| Formula | Case | Method | Remark | χ (bulk CBM, two-surface average) [eV] |
|---|---|---|---|---|
| isolated slab with 6 metal-atom layers built from bulk P42/nmc Hf$_{0.5}$Zr$_{0.5}$O$_{2}$ in the (110) orientation | indexed on a 3.6 × 3.6 × 5.2 Å cell, Hf and Zr in alternate planes, 2×1 cell, bare, held to its symmetry | r2SCAN+rVV10 | not checked against measurements; keeps its phase only while its symmetry is held; the k-mesh can miss a band edge | 3.36 |